First-principles data

r2SCAN+D3(BJ) run on HfSSe [R3m], -2.4% uniaxial strain along [1-100] finished: energy relative to the unstrained cell = 5.674 meV/atom, uniaxial stress, positive in tension = -3.103 GPa